PET-OMAD-S (machine-learned potential) run on CdZnO2 (space group P3m1), +2.4% biaxial strain in the (0001) plane, other dimensions held finished: lowest optical phonon at the zone centre (negative if imaginary) = 72.17 cm⁻¹
DFT (PBE) run on Al2NP (space group P3m1, trigonal) finished: lowest optical phonon at the zone centre (negative if imaginary) = 150.0 cm⁻¹